DFT results

- AgInI2 (I4/mcm): DFT (r2SCAN) net magnetization 0.00 Bohr magnetons per atom
- rhombohedral Ti6Hf2BaNa6O20 (R-3, No. 148): r2SCAN+U net magnetization 0.00 Bohr magnetons per atom
- orthorhombic BeAg8Mg3 (Amm2, No. 38): DFT-PBEsol net magnetization 0.00 Bohr magnetons per atom
- trigonal LaCa5Ge3 (P3m1, No. 156): DFT-PBEsol net magnetization 0.00 Bohr magnetons per atom
- ScOI (P4/m): hybrid DFT (HSE06) net magnetization 0.00 Bohr magnetons per atom
- triclinic KH2N3O9 (P1, No. 1): r2SCAN+rVV10 net magnetization 0.00 Bohr magnetons per atom
- tetragonal In2Au3CuZr2 (P-4m2, No. 115): hybrid DFT (HSE06) net magnetization 0.00 Bohr magnetons per atom
- orthorhombic VMnO4 (Cmcm, No. 63): r2SCAN+U net magnetization 0.00 Bohr magnetons per atom